First-principles data

According to DFT (LDA), an atomically thin sheet of SnCuO$_2$ [P4mm, #99] (4 layers) has a N(E$_F$) of 0.371 states/eV per atom.
When Al (fcc, Fm-3m) is measured, the mean surface energy is 1.169 J/m² (polycrystal, ultrasonic measurement). At the DFT-r2SCAN level, a (10$\bar{1}$0)-oriented hcp aluminium surface (7.4 Å film) shows an E$_{surf}$ of 0.9 J/m².
At the GLLB-SC level, Hf3ZrO8 [P-42m] shows a calculated largest gap near E$_F$ of 7.665 eV and a calculated HOMO-LUMO energy gap ΔE$_{HL}$ of 7.665 eV.
At the DFT-r2SCAN level, a neutral La self-interstitial in LaNiSi [I4$_1$md, #109] (30-atom cell) shows an electronic density of states near the Fermi level (within about 0.4 eV) of 0.683 states/eV per atom.
In experiments on bulk MgTe (β, wurtzite, P63mc), the band gap is 3.49 eV (direct). At the DFT-PBEsol level, the (10-10) surface of wurtzite MgTe [P63mc] (12.0 Å film) shows a calculated direct band gap of 2.323 eV.
According to DFT-PBE, a (0001)-oriented A-type scandium(III) oxide surface (16.7 Å film) has an ionization potential (IP) of 6.9 eV.
According to vdW-DF-cx, ordered Ta$_{0.25}$Nb$_{0.75}$NO [Cm, #8] has a ΔE$_{mix}$ vs. C2/m TaNO and C2/m NbNO of 4.401 meV/atom.
At the DFT-PBEsol level, the (11-20) surface of WMoB4 [R3m] (4.5 Å film) shows an E$_{surf}$ of 3.3 J/m².
At the DFT-PBE level, a (010)-oriented ordered Sb$_2$S$_{1.5}$Te$_{1.5}$ surface [C2/m, #12] (6.1 Å film) shows an electron affinity of 4.6 eV.
At the PBE+D3(BJ) level, a Cl substitutional on S (site 3 of 3) in α′-gallium sesquisulfide [Cc, #9] (1 in 18) (remark: doubtful: it includes the strain energy of another functional's geometry) shows a substitution energy of 0.7 eV.
According to DFT-PBEsol, Fe$_2$GeS$_2$Se [Pc, #7] has a shortest interatomic distance d$_{min}$ of 2.129 Å.
According to DFT (LDA), ordered In$_{0.375}$Al$_{0.375}$Ga$_{0.25}$As [Pm, #6] has a ΔH$_f$ of -0.3 eV per atom.